an isolated pair of neutral He and Ti atoms (lowest electronic state found, spin-unrestricted) was studied in scalar-relativistic Hartree-Fock (remark: unlike r2SCAN's), where its N$_{α}$ − N$_{β}$ at R = 0.125 Å equals 6, its N$_{α}$ − N$_{β}$ at R = 0.25 Å equals 2, its N$_{α}$ − N$_{β}$ at R = 0.3 Å equals 2, its N$_{α}$ − N$_{β}$ at R = 0.35 Å equals 2, its N$_{α}$ − N$_{β}$ at R = 1.1 Å equals 2 and its N$_{α}$ − N$_{β}$ at R = 1.2 Å equals 2.
Within scalar-relativistic r²SCAN, a pair of neutral Ga and Ge atoms in vacuum (lowest electronic state found, spin-unrestricted) is found to have a N$_{α}$ − N$_{β}$ at R = 1.2 Å of 1, a N$_{α}$ − N$_{β}$ at R = 1.3 Å of 1, a N$_{α}$ − N$_{β}$ at R = 1.4 Å of 1, a N$_{α}$ − N$_{β}$ at R = 1.5 Å of 1, a N$_{α}$ − N$_{β}$ at R = 1.6 Å of 1 and a N$_{α}$ − N$_{β}$ at R = 1.8 Å of 1.
a pair of neutral Ca and Ru atoms in vacuum (lowest electronic state found, spin-unrestricted) was studied in scalar-relativistic LDA (remark: unlike r2SCAN's), where its N$_{α}$ − N$_{β}$ at R = 1.8 Å equals 0.00.
a pair of neutral K and Os atoms in vacuum (lowest electronic state found, spin-unrestricted) was studied in scalar-relativistic r²SCAN, where its N$_{α}$ − N$_{β}$ at R = 1.3 Å equals 1, its N$_{α}$ − N$_{β}$ at R = 1.4 Å equals 1, its N$_{α}$ − N$_{β}$ at R = 1.5 Å equals 1, its N$_{α}$ − N$_{β}$ at R = 1.6 Å equals 1, its N$_{α}$ − N$_{β}$ at R = 1.8 Å equals 1 and its N$_{α}$ − N$_{β}$ at R = 2 Å equals 3.
Within scalar-relativistic CCSD(T), an isolated pair of neutral Fe and Ta atoms (lowest electronic state found, spin-unrestricted) (remark: unlike r2SCAN's) is found to have a N$_{α}$ − N$_{β}$ at R = 0.4 Å of 3.
Within scalar-relativistic r²SCAN, a pair of neutral Mg and Cl atoms in vacuum (lowest electronic state found, spin-unrestricted) is found to have a N$_{α}$ − N$_{β}$ at R = 1.5 Å of 1, a N$_{α}$ − N$_{β}$ at R = 1.6 Å of 1, a N$_{α}$ − N$_{β}$ at R = 1.8 Å of 1 and a N$_{α}$ − N$_{β}$ at R = 2 Å of 1.
Within scalar-relativistic r²SCAN, a pair of neutral Sr and Pd atoms in vacuum (lowest electronic state found, spin-unrestricted) (remark: spin-contaminated, so the true ground state's may differ) is found to have a N$_{α}$ − N$_{β}$ at R = 0.35 Å of 0.00.
a pair of neutral Sc and Ni atoms in vacuum (lowest electronic state found, spin-unrestricted) was studied in scalar-relativistic r²SCAN, where its N$_{α}$ − N$_{β}$ at R = 1.1 Å equals 1, its N$_{α}$ − N$_{β}$ at R = 1.2 Å equals 1, its N$_{α}$ − N$_{β}$ at R = 1.3 Å equals 1, its N$_{α}$ − N$_{β}$ at R = 1.4 Å equals 1, its N$_{α}$ − N$_{β}$ at R = 1.5 Å equals 1 and its N$_{α}$ − N$_{β}$ at R = 1.6 Å equals 1.
a pair of neutral In and Te atoms in vacuum (lowest electronic state found, spin-unrestricted) was studied in scalar-relativistic r²SCAN, where its N$_{α}$ − N$_{β}$ at R = 2.4 Å equals 1.
a pair of neutral Be and La atoms in vacuum (lowest electronic state found, spin-unrestricted) was studied in scalar-relativistic MP2 (remark: less sure, as one determinant describes the pair poorly; unlike r2SCAN's), where its N$_{α}$ − N$_{β}$ at R = 1.8 Å equals 3.
a pair of neutral Ge and Rh atoms in vacuum (lowest electronic state found, spin-unrestricted) was studied in scalar-relativistic CCSD(T) (remark: unlike r2SCAN's), where its N$_{α}$ − N$_{β}$ at R = 1 Å equals 1.
Within scalar-relativistic ωB97M-V, a pair of neutral Cd and Lu atoms in vacuum (lowest electronic state found, spin-unrestricted) (remark: unlike r2SCAN's) is found to have a N$_{α}$ − N$_{β}$ at R = 2 Å of 1.
Within scalar-relativistic ωB97M-V, a pair of neutral Cl and Y atoms in vacuum (lowest electronic state found, spin-unrestricted) (remark: unlike r2SCAN's) is found to have a N$_{α}$ − N$_{β}$ at R = 1.1 Å of 2, a N$_{α}$ − N$_{β}$ at R = 1.2 Å of 2 and a N$_{α}$ − N$_{β}$ at R = 1.3 Å of 0.00.
a pair of neutral S and Cr atoms in vacuum (lowest electronic state found, spin-unrestricted) was studied in scalar-relativistic LDA (remark: unlike r2SCAN's), where its N$_{α}$ − N$_{β}$ at R = 1.6 Å equals 2.
a pair of neutral Ca and Cs atoms in vacuum (lowest electronic state found, spin-unrestricted) was studied in scalar-relativistic Hartree-Fock (remark: unlike r2SCAN's), where its N$_{α}$ − N$_{β}$ at R = 0.3 Å equals 3, its N$_{α}$ − N$_{β}$ at R = 1 Å equals 5 and its N$_{α}$ − N$_{β}$ at R = 1.2 Å equals 5.
Within scalar-relativistic r²SCAN, an isolated pair of neutral O and Fe atoms (lowest electronic state found, spin-unrestricted) is found to have a N$_{α}$ − N$_{β}$ at R = 0.9 Å of 0.00, a N$_{α}$ − N$_{β}$ at R = 1 Å of 0.00, a N$_{α}$ − N$_{β}$ at R = 1.1 Å of 4, a N$_{α}$ − N$_{β}$ at R = 1.2 Å of 4, a N$_{α}$ − N$_{β}$ at R = 1.3 Å of 4 and a N$_{α}$ − N$_{β}$ at R = 1.4 Å of 4.
a pair of neutral Br and Hf atoms in vacuum (lowest electronic state found, spin-unrestricted) was studied in scalar-relativistic r²SCAN, where its N$_{α}$ − N$_{β}$ at R = 0.8 Å equals 1, its N$_{α}$ − N$_{β}$ at R = 0.9 Å equals 1, its N$_{α}$ − N$_{β}$ at R = 1 Å equals 1, its N$_{α}$ − N$_{β}$ at R = 1.1 Å equals 1, its N$_{α}$ − N$_{β}$ at R = 1.2 Å equals 3 and its N$_{α}$ − N$_{β}$ at R = 1.3 Å equals 3.
Within scalar-relativistic PBE0, a pair of neutral Hf and Os atoms in vacuum (lowest electronic state found, spin-unrestricted) (remark: unlike r2SCAN's) is found to have a N$_{α}$ − N$_{β}$ at R = 0.8 Å of 0.00.
Within scalar-relativistic r²SCAN, a pair of neutral Na and W atoms in vacuum (lowest electronic state found, spin-unrestricted) is found to have a N$_{α}$ − N$_{β}$ at R = 0.25 Å of 1, a N$_{α}$ − N$_{β}$ at R = 0.3 Å of 3, a N$_{α}$ − N$_{β}$ at R = 0.35 Å of 3, a N$_{α}$ − N$_{β}$ at R = 0.4 Å of 3, a N$_{α}$ − N$_{β}$ at R = 0.45 Å of 3 and a N$_{α}$ − N$_{β}$ at R = 0.5 Å of 3.
Within scalar-relativistic r²SCAN, a pair of neutral Cd and Te atoms in vacuum (lowest electronic state found, spin-unrestricted) is found to have a N$_{α}$ − N$_{β}$ at R = 0.35 Å of 0.00, a N$_{α}$ − N$_{β}$ at R = 0.4 Å of 0.00, a N$_{α}$ − N$_{β}$ at R = 0.45 Å of 0.00, a N$_{α}$ − N$_{β}$ at R = 0.5 Å of 2, a N$_{α}$ − N$_{β}$ at R = 0.6 Å of 2 and a N$_{α}$ − N$_{β}$ at R = 0.7 Å of 2.
Within scalar-relativistic r²SCAN, an isolated pair of neutral Fe and Y atoms (lowest electronic state found, spin-unrestricted) (remark: spin-contaminated, so the true ground state's may differ) is found to have a N$_{α}$ − N$_{β}$ at R = 1.8 Å of 1 and a N$_{α}$ − N$_{β}$ at R = 2 Å of 1.
Within scalar-relativistic PBE0, a pair of neutral Ag and In atoms in vacuum (lowest electronic state found, spin-unrestricted) (remark: unlike r2SCAN's) is found to have a N$_{α}$ − N$_{β}$ at R = 0.6 Å of 2.
Within scalar-relativistic LDA, a pair of neutral Te and Xe atoms in vacuum (lowest electronic state found, spin-unrestricted) (remark: unlike r2SCAN's) is found to have a N$_{α}$ − N$_{β}$ at R = 0.6 Å of 2 and a N$_{α}$ − N$_{β}$ at R = 0.9 Å of 2.
Within scalar-relativistic Hartree-Fock, a pair of neutral Tc and Ag atoms in vacuum (lowest electronic state found, spin-unrestricted) (remark: unlike r2SCAN's) is found to have a N$_{α}$ − N$_{β}$ at R = 0.6 Å of 4, a N$_{α}$ − N$_{β}$ at R = 0.7 Å of 4, a N$_{α}$ − N$_{β}$ at R = 0.8 Å of 4, a N$_{α}$ − N$_{β}$ at R = 1.8 Å of 6, a N$_{α}$ − N$_{β}$ at R = 2 Å of 6 and a N$_{α}$ − N$_{β}$ at R = 2.2 Å of 6.
Within scalar-relativistic MP2, a pair of neutral Ca and Fe atoms in vacuum (lowest electronic state found, spin-unrestricted) (remark: less sure, as one determinant describes the pair poorly; unlike r2SCAN's) is found to have a N$_{α}$ − N$_{β}$ at R = 1.8 Å of 4.
a pair of neutral F and Fe atoms in vacuum (lowest electronic state found, spin-unrestricted) was studied in scalar-relativistic r²SCAN (remark: spin-contaminated, so the true ground state's may differ), where its N$_{α}$ − N$_{β}$ at R = 1.5 Å equals 3.
Within scalar-relativistic PBE0, a pair of neutral Nb and Ru atoms in vacuum (lowest electronic state found, spin-unrestricted) (remark: unlike r2SCAN's) is found to have a N$_{α}$ − N$_{β}$ at R = 0.45 Å of 1.
Within scalar-relativistic ωB97M-V, a pair of neutral Kr and Hg atoms in vacuum (lowest electronic state found, spin-unrestricted) (remark: unlike r2SCAN's) is found to have a N$_{α}$ − N$_{β}$ at R = 0.35 Å of 2, a N$_{α}$ − N$_{β}$ at R = 0.45 Å of 2 and a N$_{α}$ − N$_{β}$ at R = 0.7 Å of 0.00.
a pair of neutral Na and Fe atoms in vacuum (lowest electronic state found, spin-unrestricted) was studied in scalar-relativistic r²SCAN, where its N$_{α}$ − N$_{β}$ at R = 1 Å equals 1, its N$_{α}$ − N$_{β}$ at R = 1.1 Å equals 1, its N$_{α}$ − N$_{β}$ at R = 1.2 Å equals 1, its N$_{α}$ − N$_{β}$ at R = 1.3 Å equals 1, its N$_{α}$ − N$_{β}$ at R = 1.4 Å equals 3 and its N$_{α}$ − N$_{β}$ at R = 1.5 Å equals 3.
a pair of neutral Na and Pd atoms in vacuum (lowest electronic state found, spin-unrestricted) was studied in scalar-relativistic r²SCAN (remark: spin-contaminated, so the true ground state's may differ), where its N$_{α}$ − N$_{β}$ at R = 0.6 Å equals 1 and its N$_{α}$ − N$_{β}$ at R = 0.7 Å equals 1.
Within scalar-relativistic r²SCAN, an isolated pair of neutral N and Hg atoms (lowest electronic state found, spin-unrestricted) is found to have a N$_{α}$ − N$_{β}$ at R = 1.1 Å of 1, a N$_{α}$ − N$_{β}$ at R = 1.2 Å of 1, a N$_{α}$ − N$_{β}$ at R = 1.3 Å of 1, a N$_{α}$ − N$_{β}$ at R = 1.4 Å of 1, a N$_{α}$ − N$_{β}$ at R = 1.5 Å of 1 and a N$_{α}$ − N$_{β}$ at R = 1.6 Å of 1.
Within scalar-relativistic r²SCAN, a pair of neutral V and Rh atoms in vacuum (lowest electronic state found, spin-unrestricted) is found to have a N$_{α}$ − N$_{β}$ at R = 1.2 Å of 2, a N$_{α}$ − N$_{β}$ at R = 1.3 Å of 2, a N$_{α}$ − N$_{β}$ at R = 1.4 Å of 2, a N$_{α}$ − N$_{β}$ at R = 1.5 Å of 2 and a N$_{α}$ − N$_{β}$ at R = 1.6 Å of 2.